compound, space group, theory, result
Ti2WRu, P4/mmm, r2SCAN, EFG tensor eigenvalue Vzz for Ru -2.87 ×10²¹ V/m²; EFG asymmetry (Ru) 0.00; magnitude of e²qQ/h at the Ru site 32.0 MHz; frequency of the uppermost Ru NQR line 9.59 MHz
Ca2Pd4AuGa3, P-4m2, r2SCAN, EFG tensor eigenvalue Vzz for Ca 1.60 ×10²¹ V/m²; EFG asymmetry (Ca) 0.20; magnitude of e²qQ/h at the Ca site 1.58 MHz; frequency of the uppermost Ca NQR line 0.337 MHz